DFT results

gaseous Pt(CH3)3Cp (10 Pa in 100 Pa of N2) was studied in unimolecular rate theory on PBE0-D3(BJ) (remark: the same calculation in ωB97M-V missed its lab check on main-group rates; faster routes may be missing), where its log10 of the upper limit to the total single-step unimolecular decomposition rate in s⁻¹ at 100 °C equals -11.1, its log10 of the upper limit to the total single-step unimolecular decomposition rate in s⁻¹ at 200 °C equals -4.8, its log10 of the upper limit to the total single-step unimolecular decomposition rate in s⁻¹ at 300 °C equals -0.8, its log10 of the upper limit to the total single-step unimolecular decomposition rate in s⁻¹ at 400 °C equals 2.1 and its conservative (lower-bound) decomposition temperature, total one-step unimolecular rate of 0.01 s⁻¹ equals 265 °C.